DFT results

| Crystal | Space group | System | Functional | Theoretical band gap [eV] | experiment |
|---|---|---|---|---|---|
| orthorhombic CoTiSi4 | Amm2, #38 | (0 1 0) face, thickness t = 6.9 Å | r²SCAN+rVV10 | 0.00 | - |
| monoclinic Ga2In3N2As3 | Cm, #8 | - | HSE03 | 0.00 | - |
| cubic AlSb (aluminum antimonide) | F-43m, #216 | - | HSE03 | 1.67 | band gap = 1.6 eV (sphalerite, 298 K) |
| trigonal Pb2STe | P3m1, #156 | (11-20) face, thickness t = 4.3 Å | GLLB-SC | 2.20 | - |
| trigonal AlGaPSb | P3m1, #156 | (11-20) face, thickness t = 6.1 Å | PBE+D3(BJ) | 0.43 | - |
| cubic Nb (niobium metal) | Im-3m, #229 | (0 0 1) face, thickness t = 16.5 Å | rev-vdW-DF2 | 0.00 | bulk Nb (Im-3m): band gap = 0 eV (a metal, no gap) |
| rhombohedral Tl6TeO6 | R-3, #148 | - | DFT (r2SCAN) | 1.80 | - |
| monoclinic InAlGa2Sb4 | Pm, #6 | - | DFT (r2SCAN) | 0.00 | - |